DFT results

DFT (r2SCAN) gives Ti diffusion along the fcc-Ir (001) Σ5 twist grain boundary (remark: this method missed its lab check) a segregation energy from its most stable site in bulk Ir (negative if bound) of -0.18 eV.